First-principles data

[rev-vdW-DF2 with spin-orbit coupling] 5-layer stack of WS2 in AbA BcB CbC BcB CbC stacking, anion positions in capital letters, lowest atomic plane first (remark: not checked against measurements): conduction band minimum relative to the vacuum above (at 0.53 of the way from Γ to K) = -4.375 eV, share of the conduction band minimum on layer 1 from the bottom = 24 %, share of the conduction band minimum on layer 2 from the bottom = 33 %, share of the conduction band minimum on layer 3 from the bottom = 17 %, share of the conduction band minimum on layer 4 from the bottom = 22 %, share of the conduction band minimum on layer 5 from the bottom = 4 %
[harmonic transition-state theory on RPBE//rev-vdW-DF2] reaction Mo(C6H6)* → Mo(cyclo[CCHCHCHCHCH])* + H* on Si-terminated tetragonal MoSi2(112) precovered with 9.7 Si per nm², supercell area of 1.24 nm² (remark: the surface itself rearranges; the layer rearranges into a lower form than its reference; the layer has a lower arrangement that the search missed; the barrier may be far too high, as the path may not begin at the reactant's lowest pose; counts from the reactant's rearranged layer; the top may be too high, as its layer is in a higher form than the reactant's; the barrier may be too low, as DFT didn't follow the whole path): log10 of the forward rate constant in s⁻¹ (200 °C) = -1.0, log10 of the forward rate constant in s⁻¹ (300 °C) = 1.7, log10 of the forward rate constant in s⁻¹ (400 °C) = 3.6, log10 of the backward rate constant in s⁻¹ (300 °C, per site at unit coverages) = 1.2
[ωB97M-V//ωB97X-D3(BJ)] ion-pair production in the gas phase (e + MoOS2 → MoOS⁺ + S⁻ + e) (remark: not checked against measurements): thermochemical threshold energy at 0 K = 10.18 eV
[HSE06] m-zirconium(IV) oxide, F_O–V_Zr complex, lowest-energy configuration for each charge state (remark: not checked against measurements): lowest principal value of the elastic dipole (positive if it expands the crystal) (charge -3, Fermi level at the valence band top) = 1.0 eV, middle principal value of the elastic dipole (positive if it expands the crystal) (charge -3, Fermi level at the valence band top) = 5.3 eV, highest principal value of the elastic dipole (positive if it expands the crystal) (charge -3, Fermi level at the valence band top) = 16.4 eV
[harmonic transition-state theory on optB88-vdW//rev-vdW-DF2] elementary step BHCl2* + * → BHCl* + Cl* on Ru(0001) (remark: the same calculation in rev-vdW-DF2 missed its lab check on barriers): log10 of the forward rate constant in s⁻¹ (200 °C) = 12.0, log10 of the forward rate constant in s⁻¹ (300 °C) = 12.2, log10 of the forward rate constant in s⁻¹ (400 °C) = 12.3, log10 of the backward rate constant in s⁻¹ (300 °C, per site at unit coverages) = 5.5, log10 of the reaction probability per collision from the gas (300 °C) = 0.0
[rev-vdW-DF2//r²SCAN+rVV10] bare W(110), reaction Hf(NMe2)4 → C8H23HfN4* + H* (by C-H scission; Hf(NMe2)4 = tetrakis(dimethylamido)hafnium) at a full inhibitor layer of pyrrole (bound by pyrrole → C4H4N* + ½ H2; 4.7 per nm²), 1.48 nm² cell (remark: not checked against measurements; an unconfirmed saddle): transition-state energy (relative to the separated reactants) = 1.12 eV, activation barrier (from the adsorbed state) = 2.03 eV, shift of the transition-state energy by the inhibitor (inhibited less uninhibited surface, each at its best site) = 4.16 eV
[CCSD(T)//ωB97X-D3(BJ)] gas-phase ion-pair formation e⁻ + CoMe2 → CoMe⁺ + CH3⁻ + e⁻ (remark: not checked against measurements): thermochemical threshold energy at 0 K = 9.68 eV
[r2SCAN] F-for-O substitution in amorphous Ga-Zn oxide with 5 Ga to every 1 Zn, at an O site with original Ga–O bond lengths of 1.83, 1.86 and 1.93 Å, EF at the CBM, referenced to ½F2 and ½O2 (remark: a learned potential made the glass; not checked against measurements; one site in one model; the ion has left its site, so it's more like an interstitial near a neutral vacancy): formation energy (charge -1) = 1.20 eV
[r2SCAN] interstitial-O-containing asymmetric Σ27 GB in bcc Mo, planes (1 -4 1)/(-11 -4 5), misorientation angle 35.4°, MLIP stability rank 8/87 (rank 1 most stable), solute coverage 0.79 atoms/nm²: shortest O-Mo distance = 2.06 Å, Bader charge of the O solute = -1.26 e, Voronoi volume of the O solute = 11.8 Å³
[r2SCAN] Hf0.5Zr0.5O2 in the tetragonal P42/nmc structure with V replacing 12.5% of the cations and N replacing 6.25% of the anions, fully relaxed Hf14Zr14V4O60N4 supercell, one special quasi-random structure (remark: not checked against measurements; the tetragonal cell is distorted, and is tetragonal only on average): shortest edge of the pseudocubic cell = 5.051 Å, middle edge of the pseudocubic cell = 5.062 Å, longest edge of the pseudocubic cell = 5.266 Å
[RPBE] interface between fcc Rh(111) and MoSi2(110) (space group C11b), listed bottom to top, 3:1 surface-cell match, strain ≤ 1.6%, close-packed rows parallel (remark: the same calculation in r2SCAN missed its lab check; an idealized interface): work of adhesion (between the lower Rh and the upper MoSi2) = 3.94 J/m²
[PBEsol] bixbyite diindium trioxide (space group No. 206), nitrogen interstitial migration, path: the lowest for long-range travel, charge +3 (remark: a rival form or path lies close; not checked against measurements): migration volume (positive if pressure raises the barrier) = -3.4 Å³, slope of the migration barrier with tensile biaxial strain in the (001) plane (minimum over orientations) = 9 meV/%, slope of the migration barrier with tensile biaxial strain in the (001) plane (maximum over orientations) = 47 meV/%, slope of the migration barrier with tensile strain under uniaxial stress along [110] (minimum over orientations) = -38 meV/%, slope of the migration barrier with tensile strain under uniaxial stress along [110] (maximum over orientations) = 67 meV/%
[rev-vdW-DF2] (OH)_Se in free-standing monolayer InSe (remark: not checked against measurements): formation energy when neutral (from O2 gas, H2 gas and solid Se) = -1.01 eV
[HSE06] interstitial O near the interface of amorphous SiO2 on amorphous InGaZnO4, 1.7 Å into the amorphous InGaZnO4 from interface 2, bonded to 1 O at charge +2, bonded to 1 Ga + 1 In + 1 Zn at charge -2 (remark: one site in one model; this method missed its lab check): isotropic O-17 hyperfine coupling of the atom with the most spin (charge state +2) = -40.6 MHz
[transition-state theory on PBEsol with r²SCAN+rVV10's prefactor] single adatom of Co on Cu(100) with one quarter of its top-layer sites taken by In (remark: not checked against measurements; the adatom is metastable, as it's lower once it enters or rearranges the surface; the added element's arrangement is assumed): rate per path of hopping in the easiest direction (25 °C) = 27 s⁻¹, rate per path of hopping in the easiest direction (100 °C) = 4900 s⁻¹, rate per path of hopping in the easiest direction (250 °C) = 1.9e+06 s⁻¹, rate per path of hopping in the easiest direction (400 °C) = 5.1e+07 s⁻¹
[LAK] Pd15P2 (space group R-3), r2SCAN structure: mean Fermi velocity = 4.50 ×10⁵ m/s
[r2SCAN] amorphous Ga2O3, O atom (bonded to 3 Ga; 3.18 Å from the defect) at an O vacancy (charge 0; the missing O was bonded to 3 Ga; nearest metals Ga at 1.5 Å, Ga at 1.6 Å, Ga at 2.2 Å, Ga at 3.4 Å and Ga at 3.5 Å) (remark: not checked against measurements; a learned potential made the glass; with the core hole its sign may differ): initial-state O 1s binding-energy shift (relative to its element's mean in the defect-free film) = -0.13 eV, initial-state O 1s binding-energy shift (relative to the same atom without the defect) = -0.26 eV
[r2SCAN] amorphous In-Ga oxide (In:Ga = 3:1), O atom (bonded to 3 In and 1 Ga at 1.87 to 2.24 Å), defect-free, quenched sample 2 (remark: such values missed their lab check; a learned potential made the glass): quadrupole coupling C_Q of ¹⁷O = -2.54 MHz, field-gradient asymmetry η = 0.82
[LDA] monoclinic (P21/c) HfO2 with Al on 6.25% of the cation sites and compensating vacancies on 1.56% of the O sites, clamped to the polar phase's (001) plane at +3% biaxial strain, in its own lowest orientation, one quasi-random Hf30Al2O63 cell (remark: not checked against measurements): mean static permittivity (at fixed strain) = 17.4, static permittivity normal to the film (at fixed strain, with its long axis in the film's plane and its twofold axis in the film's plane) = 19.2, mean optical permittivity = 4.84, lowest principal static permittivity (at fixed strain) = 15.0, middle principal static permittivity (at fixed strain) = 17.9, highest principal static permittivity (at fixed strain) = 19.4
[r2SCAN] Si3Ge (space group P-4m2) in which In replaces 1.04% of the Si atoms (3.8×10²⁰ cm⁻³), ordered alloy, periodic array of neutral dopants, site beside 2 Si and 2 Ge, at the undoped r2SCAN lattice, site symmetry mm2, no spin-orbit coupling (remark: not checked against measurements; another form is close in energy, and other methods may prefer it): Fermi level below the valence band edge (undoped host with as many holes in jellium) = 0.187 eV
[r²SCAN + T-matrix and Boltzmann transport] 3C-SiC (space group F-43m), Se on C's site, charge +2, no free-carrier scattering, 1e20 defects/cm³ (remark: this method missed its lab check on dopants that give free carriers; the defect's scattering is probably a little low): mean phonon-defect scattering rate from the force-constant change alone (2 THz) = 0.042 ns⁻¹, mean phonon-defect scattering rate from the force-constant change alone (3 THz) = 0.25 ns⁻¹, mean phonon-defect scattering rate from the force-constant change alone (4 THz) = 0.99 ns⁻¹, mean phonon-defect scattering rate from the force-constant change alone (6 THz) = 8.7 ns⁻¹, mean phonon-defect scattering rate from the force-constant change alone (8 THz) = 90 ns⁻¹, mean phonon-defect scattering rate from the force-constant change alone (12 THz) = 64 ns⁻¹
[PBE0-D3(BJ)] gas-phase reaction SbH2(NHtBu) → SbH + tBuNH2 (remark: not checked against measurements; the products need a change of spin): activation enthalpy at 298 K (one step) = 166.0 kJ/mol, activation entropy at 298 K and 1 bar (one step) = 0 J/(mol K)
[r2SCAN] amorphous indium gallium zinc oxide with an atomic ratio of In:Ga:Zn = 10:1:1, O atom (bonded to 3 In and 1 Zn; 3.45 Å from the defect) at an O vacancy (charge 0; the missing O was bonded to 4 In; nearest metals In at 1.7 Å, In at 2.3 Å, In at 2.6 Å, In at 2.7 Å and Ga at 3.4 Å) (remark: not checked against measurements; a learned potential made the glass; it may ionize in a larger cell; with the core hole its sign may differ): initial-state O 1s binding-energy shift (relative to its element's mean in the defect-free film) = -0.20 eV, initial-state O 1s binding-energy shift (relative to the same atom without the defect) = 0.04 eV
[PBEsol ΔSCF on HSE06 geometries] amorphous Al2O3 on amorphous Si3N4, Si atom (bonded to 2 O at 1.65 to 1.68 Å and 2 N at 1.71 to 1.76 Å; at the interface) in a stack (remark: atoms' shifts narrowly missed their lab check; one small model of the interface; the frozen core made Si's shifts 12% too large in test molecules): core-level Si 2p binding-energy shift (relative to the mean line inside the amorphous Si3N4) = 1.26 eV, initial-state part of the Si 2p shift (relative to the mean line inside the amorphous Si3N4) = 0.90 eV, final-state (screening) part of the Si 2p shift (relative to the mean line inside the amorphous Si3N4) = 0.36 eV